Calculated properties

The (001) surface of BaSiF$_{6}$ (barium hexafluorosilicate) in Fm-3m, cubic (t$_{film}$ = 12.8 Å) was studied in HISS+SOC, where its calculated bandgap equals 9.4 eV.

Within DFT-PBEsol, Zr substituting for In in InNbO4 in P2/c (1 in 4) (remark: doubtful) is found to have a net magnetic moment of the simulation cell (spin only) of 0.000 μB and a largest local spin magnetic moment μ$_{spin}$ of 0.000 μB.

Within SOGGA11-X, ordered Al$_{0.5}$Ga$_{0.5}$PS$_{3}$Se in P1, triclinic is found to have a calculated bandgap of 5.0 eV.

A neutral Ge vacancy in a sheet of Ge6SnSe8 (30-atom cell, from the pure elements) was studied in hybrid DFT (HSE06) (remark: doubtful: it includes the strain energy of another functional's geometry), where its formation energy E$_{f}$ equals 0.4 eV.

The (100) surface of YAu$_{2}$Ga$_{2}$ in P4/nmm, tetragonal (t$_{film}$ = 8.5 Å) was studied in r²SCAN+SOC (remark: doubtful: the cells may differ in a second way, such as a distortion that only some of them made, so their differences needn't come from the stated change), where its D(E) averaged from about 0.2 eV below to about 0.2 eV above E$_{F}$ equals 0.393 states/eV per atom.

Fr$_{2}$PdH$_{6}$ in Fm-3m, cubic was studied in PET-MAD-S 1.6 (machine-learned potential), where its volume per atom equals 24 A^3/atom.

Within hybrid DFT (HSE06), the (001) surface of FeZn$_{2}$ in I4$_{1}$/amd, tetragonal (t$_{film}$ = 10.9 Å) is found to have a calculated bandgap of 0.0 eV.

The (110) surface of Ta$_{3}$Mo$_{2}$Fe in P4/mmm, tetragonal (t$_{film}$ = 8.9 Å) was studied in hybrid DFT (HSE06), where its D(E) averaged from about 0.2 eV below to about 0.2 eV above E$_{F}$ equals 0.578 states/eV per atom, its spin polarisation of the electronic states near the Fermi level equals 8.87 % and its largest local spin magnetic moment μ$_{spin}$ equals 2.896 μB.

Within DFT-PBEsol, a (100) thin film of SrScSn (roughly 7 angstroms thick, using the ordered phase's crystallographic axes) is found to have a D(E) averaged from about 0.2 eV below to about 0.2 eV above E$_{F}$ of 1.493 states/eV per atom.

Cadmium substituting for indium ($\mathrm{Cd_{In}}$) (site 1 of 5) in ordered In$_{0.875}$Ga$_{0.125}$As$_{0.875}$Sb$_{0.125}$ in Cm, monoclinic (1 out of 14) was studied in hybrid DFT (HSE06) (remark: doubtful: it includes the strain energy of another functional's geometry), where its substitution energy equals 1.0 eV.

Within DFT-PBEsol, B2 PdIn is found to have a D(E) averaged from about 0.4 eV below to about 0.4 eV above E$_{F}$ of 0.367 states/eV per atom.

Within vdW-DF3-opt1, zirconium substituting for titanium ($\mathrm{Zr_{Ti}}$) (site 2 of 2) in Ti$_{4}$SnPN$_{2}$ in P-6m2, hexagonal (1 out of 16) is found to have a D(E) averaged from about 0.4 eV below to about 0.4 eV above E$_{F}$ of 0.517 states/eV per atom.